Simulation summary

BiSc3S6 [P21/m]
functional: r2SCAN meta-GGA
average Bader volume of Bi: 20.3 Å^3
average Bader volume of Sc: 10.3 Å^3
average Bader volume of S: 26.5 Å^3